Calculated properties

FeNaO6I (P312, #149); MACE-MPA-0+D3(BJ) (machine-learned potential); wavenumber of the lowest-lying optical phonon at the Brillouin zone centre (negative if imaginary): 151.8 cm^-1
Cs3BrI2 (P-3m1, #164); PBEsol; wavenumber of the lowest-lying optical phonon at the Brillouin zone centre (negative if imaginary): 33.76 cm^-1; mean high-frequency relative permittivity: 2.813; n∞ (orientational average): 1.677; birefringence Δn (ne − no): 0.000
Bi3AsTe6 (R3m); MACE-MPA-0+D3(BJ) (machine-learned potential); wavenumber of the lowest-lying optical phonon at the Brillouin zone centre (negative if imaginary): 22.66 cm^-1
VTaAsP (Imm2, #44); PBEsol; wavenumber of the lowest-lying optical phonon at the Brillouin zone centre (negative if imaginary): 138.3 cm^-1